We ran TM on copper silver aluminum sulfide (CuAg₂Al₃S₆) [#5] and found that its volume per atom is 19.9 Å^3/atom.
We ran r2SCAN+D3(BJ) on strontium zirconium palladium oxide (Sr₂ZrPdO₆) [#225] (remark: doubtful) and found that its hole effective mass (harmonic mean over directions) is 2.068 mₑ.
When indium gold zirconium chloride (InAuZrCl₆) [#156] is calculated with PBEsol, the relative permittivity εr (electronic contribution, averaged over directions) is 3.966 and the direction-averaged n(0) is 1.992.
When L10 PtPd [#123] is calculated with r2SCAN, the N(E) within ~0.4 eV of EF is 1.172 states/eV per atom and the maximum zone-centre vibrational frequency of the computational cell is 205.6 cm-1.